Calculated properties

| formula | symmetry | case | theory | result |
|---|---|---|---|---|
| MnLi₂F₄ | Pmmn | - | r²SCAN+U | calculated direct gap Eg^dir 3.99 eV |
| MoZr₂N₂ | I4/mmm | spin-orbit: if heavy | phonons alone in r²SCAN, at 300 K | r2SCAN electron-phonon resistivity at 300 K, SOC-corrected where applicable 19.74 uOhm cm; conduction-electron mean free path at 300 K calculated with r2SCAN plus any correction for spin-orbit interaction 6.8 nm |